Computed values

crystal & symmetry & theory & remark & energy of mixing from Zn4Sn3SiP8 and Cu4Sn3SiP8 in the C2 structure [meV/atom] \\
\hline
Zn3CuSn3SiP8 & C2 & WC & doubtful: it includes the strain energy of another functional's geometry & 4.850 \\